Calculated properties

- monoclinic C8H7CuF3N4O4S (space group Cc): r2SCAN+rVV10 energy separation to the next valence band of the same spin 0.06 eV
- monoclinic Fe5Co3 (space group C2/m): r2SCAN occupation n_3d per Fe atom 6.7, EF-referenced center of mass of the occupied Fe 3d partial DOS -2.92 eV, occupation n_3d per Co atom 7.8, EF-referenced center of mass of the occupied Co 3d partial DOS -2.91 eV
- monoclinic Mg2MnTe3 (space group Cc): r2SCAN+rVV10 occupation n_3d per Mn atom 5.4, mean energy of the filled manganese 3d states measured from the valence band edge -2.61 eV, occupation n_5s per Te atom 1.8, mean energy of the filled tellurium 5s states measured from the valence band edge -10.18 eV, occupation n_5p per Te atom 5.2, mean energy of the filled tellurium 5p states measured from the valence band edge -1.71 eV
- Sr2SnSb4 (space group P-4m2): r2SCAN+rVV10 unscreened Drude plasma frequency ħω_p 4.37 eV, smallest principal value of unscreened ħω_p 0.40 eV, lowest plasmon energy 13.25 eV, solar absorptivity of the opaque material 51 %, visible transmittance T_vis at a film thickness of 10 nm 46 %, spectral width of the hyperbolic regime 1.04 eV
- LaWMoSi2C (space group Pmmm): r2SCAN interband contribution to ε2 at 0.5 eV 33, interband contribution to ε2 at 0.75 eV 27, interband contribution to ε2 at 1 eV 25, interband contribution to ε2 at 1.25 eV 23, interband contribution to ε2 at 1.5 eV 22, interband contribution to ε2 at 2 eV 23
- A-site-ordered perovskite YCu3Mn4O12 (space group Im-3): r2SCAN+U saturation magnetisation μ_0M_s 0.61 T, Fermi-level spin polarization 100 %; vs lab value: saturation moment per atom = 0.47 μB (distorted perovskite, NaMn7O12 type, 4.2 K, magnetisation isotherms)
- monoclinic Tl3Er2YS6 (space group C2/m): r2SCAN+rVV10 nearest-neighbour Er–S distance 2.72 Å, nearest-neighbour Y–S distance 2.74 Å, nearest-neighbour Tl–S distance 3.20 Å
- tetragonal Pd3Cu2Ag (space group P4/mmm): r2SCAN V/N 14.2 A^3/atom
- monoclinic Y4TeSe5 (space group C2/m): r2SCAN+rVV10 shear modulus G 24.0 GPa, Young's modulus 60.4 GPa, lateral contraction ratio ν 0.26, calculated density 4.88 g/cm3, modulus of hydrostatic compression 37.2 GPa, universal anisotropy index A^U 1.6
- tetragonal Ba2Ag4SnSb3 (space group P-4m2): r2SCAN+rVV10 Vzz at the Ba nucleus 3.45 ×10²¹ V/m², electric field gradient asymmetry η at the barium nucleus 0.41, Ba quadrupolar coupling constant CQ (absolute value) 19.7 MHz, highest zero-field quadrupole resonance frequency of the Ba nuclei 10.1 MHz, Vzz at the Sn nucleus -26.9 ×10²¹ V/m², electric field gradient asymmetry η at the tin nucleus 0.00
- rhombohedral Ta2Mo2O11 (space group R-3m): r2SCAN+rVV10 occupation n_5d per Ta atom 2.2, mean energy of the filled tantalum 5d states measured from the valence band edge -3.66 eV, occupation n_4d per Mo atom 3.4, mean energy of the filled molybdenum 4d states measured from the valence band edge -3.76 eV, occupation n_2p per O atom 4.8, mean energy of the filled oxygen 2p states measured from the valence band edge -2.17 eV
- PdCu6Au5 (space group Immm): r2SCAN nearest-neighbour Cu–Au distance 2.66 Å, nearest-neighbour Pd–Cu distance 2.67 Å
- tetragonal Fe6GaGe (space group P4/mmm): r2SCAN net spin moment 1.88 Bohr magnetons per atom
- Sr2Pt2In3 (space group C2/m): r2SCAN occupation n_5d per Pt atom 9.2, EF-referenced center of mass of the occupied Pt 5d partial DOS -3.18 eV, occupation n_5s per In atom 1.3, EF-referenced center of mass of the occupied In 5s partial DOS -5.74 eV, occupation n_5p per In atom 2.4, EF-referenced center of mass of the occupied In 5p partial DOS -2.83 eV
- tetragonal Mg5Te4S (space group I-4m2): r2SCAN+rVV10 shifted to the HSE06 gap ordinary-ray index of refraction at a wavelength of 589 nm 2.35, refractive index for 589 nm light polarised parallel to the c-axis 2.38
- hexagonal Rb2LaF6 (space group P-62m): r2SCAN absorption cross section per unit volume of a small sphere in water from 400 to 700 nm 0.38 μm²/μm³, absorption cross section per unit volume of a small sphere in water from 700 to 1350 nm 2.7 μm²/μm³